DFT results

Within rev-vdW-DF2 on r2SCAN+rVV10 geometries, one NO molecule in low-density amorphous SiO$_2$ network (remark: not checked against measurements; the glass is a bond-switching model; the search can miss sites where the gas takes an electron or reacts) is found to have a median over 5 cells of the minimum solution energy (relative to the free gas, negative if bound) of -0.26 eV.
Within PBE0-D3(BJ) on r2SCAN+rVV10 geometries, one H2 molecule in MgAl$_2$O$_4$ in the amorphous state (remark: not checked against measurements; a learned potential made the glass) is found to have a median over 5 cells of the minimum solution energy (relative to the free gas, negative if bound) of 0.07 eV.
Within r2SCAN on r2SCAN+rVV10 geometries, one CH4 molecule in GeSe$_2$ in the amorphous state (remark: not checked against measurements; a learned potential made the glass; in some cells counted from a lower form of the glass) is found to have a median over 5 cells of the minimum solution energy (relative to the free gas, negative if bound) of 0.01 eV.
Within rev-vdW-DF2 on r2SCAN+rVV10 geometries, one N2 molecule in WO$_3$ in the amorphous state (remark: not checked against measurements; a learned potential made the glass; its cells are open ones, with large voids; in some cells counted from a lower form of the glass) is found to have a median over 3 cells of the minimum solution energy (relative to the free gas, negative if bound) of -0.26 eV.